Calculated properties

formula, system, functional, remark, stable charge state at the VBM of amorphous In3GaZn2O8 [e], most stable charge state when E_F lies at the CBM of a-In3GaZn2O8 [e]
oxygen interstitial near the heterointerface of an amorphous Al2O3 film on amorphous In3GaZn2O8, "1.5 Å into the amorphous Al2O3 from interface 2, bonded to 2 O at charge +2, bonded to 2 Al + 1 Ga at charge -2", TASK, one site in one model; shallow levels aren't counted; the defect moves or rebonds away from this site; its depth differs with its charge, 1, -2